the (001) Ti₃CN₂ surface [#71] (t_film = 18.0 Å) was studied in PBEsol, where its E_surf equals 2.96 J/m^2.

the (101̄0) HgZnSe₂ surface [#186] (t_film = 7.2 Å) was studied in r2SCAN+D3(BJ) (remark: doubtful: it includes the strain energy of another functional's geometry), where its E_surf equals 0.39 J/m^2.

the (010) C54 titanium digermanide surface [#70] (t_film = 4.3 Å) was studied in MACE-MPA-0 (machine-learned potential), where its E_surf equals 1.36 J/m^2.

the (001) CrB-type calcium monosilicide surface (t_film = 9.7 Å) was studied in r2SCAN+D3(BJ) (remark: doubtful: it includes the strain energy of another functional's geometry), where its E_surf equals 0.97 J/m^2.

Within LDA, the (11-20) surface of IrCoNiSi6 [P3m1] (7.7 Å film) (remark: doubtful: it includes the strain energy of another functional's geometry) is found to have an E_surf of 1.83 J/m^2.

the (101̄0) Cd₃Se₂Te surface [#186] (t_film = 7.6 Å) was studied in PET-MAD-S 1.6 (machine-learned potential), where its E_surf equals 0.27 J/m^2.

the (100) Ni₂CuSn surface [#40] (t_film = 6.4 Å) was studied in PET-OMat-S (machine-learned potential), where its E_surf equals 1.20 J/m^2.

the (111) L12 LaPb₃ surface [#221] (t_film = 8.6 Å) was studied in revPBE, where its E_surf equals 0.41 J/m^2.

Within PBEsol, the (112̄0) NiAs-type nickel(II) telluride surface [#194] (t_film = 6.0 Å) is found to have an E_surf of 0.68 J/m^2.

The (010) surface of AlGaAs2 [Cm] (7.9 Å film) was studied in r²SCAN (remark: doubtful: it includes the strain energy of another functional's geometry), where its E_surf equals 0.70 J/m^2.

the (001) LaTiGe₂ surface [#63] (t_film = 8.3 Å) was studied in PBEsol, where its E_surf equals 1.44 J/m^2.

the (101̄0) 2H-aluminum nitride surface (t_film = 8.1 Å) was studied in LDA (remark: doubtful: it includes the strain energy of another functional's geometry), where its E_surf equals 2.35 J/m^2.

Within PET-OMat-S (machine-learned potential), the (112̄0) LiNiSSe surface [#156] (t_film = 5.2 Å) is found to have an E_surf of 0.56 J/m^2.

Within PET-OMat-S (machine-learned potential), the (110) surface of CsSc3Au2Te6 [C2/m] (12.0 Å film) is found to have an E_surf of 0.24 J/m^2.

Within RPBE, the (100) surface of YNi2B2C [I4/mmm] (5.3 Å film) (remark: doubtful: it includes the strain energy of another functional's geometry) is found to have an E_surf of 1.95 J/m^2.

A (100) slab of LaCuOS (lanthanum copper oxysulfide) [#129] (t_film = 7.9 Å) was studied in PBEsol, where its E_surf equals 0.83 J/m^2.

the (100) CoNi₂Si₆ surface [#71] (t_film = 7.6 Å) was studied in PW91 (remark: doubtful: it includes the strain energy of another functional's geometry), where its E_surf equals 1.34 J/m^2.

the (100) Sc₃In₂N₅ surface [#12] (t_film = 9.2 Å) was studied in r²SCAN, where its E_surf equals 2.61 J/m^2.

Within PBE, the (110) Fe₂PtNi surface [#47] (t_film = 4.3 Å) is found to have an E_surf of 1.85 J/m^2.

A (0001) slab of Fe₂S₃ (ferric sulfide) [#167] (t_film = 9.1 Å) was studied in PET-MAD-S 1.6 (machine-learned potential), where its E_surf equals 1.46 J/m^2.

A (112̄0) slab of CuCrSe₂ (copper chromium diselenide) [#160] (t_film = 7.4 Å) was studied in r²SCAN (remark: doubtful: it includes the strain energy of another functional's geometry), where its E_surf equals 0.62 J/m^2.

the (112̄0) In₂CS surface [#160] (t_film = 3.8 Å) was studied in PET-OMat-S (machine-learned potential), where its E_surf equals 0.60 J/m^2.

The (10-10) surface of NiAs-type CrTe [P63/mmc] (7.2 Å film) was studied in PBE, where its E_surf equals 0.38 J/m^2.

A (112̄0) slab of CrN (chromium mononitride) [#187] (t_film = 6.7 Å) was studied in PBE, where its E_surf equals 2.56 J/m^2.